First-principles data

Q: What does PBE0-D3(BJ) give for the gas-phase reaction BCl2(NH2) → BCl2 + NH2?
A: The d_reactant(B-N), leaving ligand is 1.384 angstrom, the total Wiberg-Mayer bond order to the leaving ligand is 1.33, the relaxed force constant of the bond that breaks is 688 N/m, the Bader charge of the leaving ligand in the reactant is -0.70 e and the vertical bond dissociation energy, electronic energy only is 588 kJ mol⁻¹.

Task: estimate the PBE0-D3(BJ) result for the gas-phase reaction BH3(NHMe2) → BH3 + HNMe2.
Answer: d_reactant(B-N), leaving ligand 1.623 angstrom, total Wiberg-Mayer bond order to the leaving ligand 0.74, relaxed force constant of the bond that breaks 215 N/m, Bader charge of the leaving ligand in the reactant 0.07 e and vertical bond dissociation energy, electronic energy only 240 kJ mol⁻¹

Task: estimate the PBE0-D3(BJ) result for the gas-phase reaction BH2(NHtBu) → BH2 + NHtBu.
Answer: d_reactant(B-N), leaving ligand 1.384 angstrom, total Wiberg-Mayer bond order to the leaving ligand 1.50, relaxed force constant of the bond that breaks 688 N/m, Bader charge of the leaving ligand in the reactant -0.70 e and vertical bond dissociation energy, electronic energy only 593 kJ mol⁻¹

Task: estimate the PBE0-D3(BJ) result for the gas-phase reaction BCl2(NHMe) → BCl2 + NHMe.
Answer: d_reactant(B-N), leaving ligand 1.383 angstrom, total Wiberg-Mayer bond order to the leaving ligand 1.33, relaxed force constant of the bond that breaks 687 N/m, Bader charge of the leaving ligand in the reactant -0.68 e and vertical bond dissociation energy, electronic energy only 562 kJ mol⁻¹

Q: What does PBE0-D3(BJ) give for the gas-phase reaction BMe(NMe2)2 → BMe(NMe2) + NMe2?
A: The d_reactant(B-N), leaving ligand is 1.430 angstrom, the total Wiberg-Mayer bond order to the leaving ligand is 1.18, the relaxed force constant of the bond that breaks is 534 N/m, the Bader charge of the leaving ligand in the reactant is -0.74 e and the vertical bond dissociation energy, electronic energy only is 476 kJ mol⁻¹.

Q: What does PBE0-D3(BJ) give for the gas-phase reaction BMe2(NHiPr) → BMe2 + NHiPr?
A: The d_reactant(B-N), leaving ligand is 1.399 angstrom, the total Wiberg-Mayer bond order to the leaving ligand is 1.37, the relaxed force constant of the bond that breaks is 632 N/m, the Bader charge of the leaving ligand in the reactant is -0.72 e and the vertical bond dissociation energy, electronic energy only is 565 kJ mol⁻¹.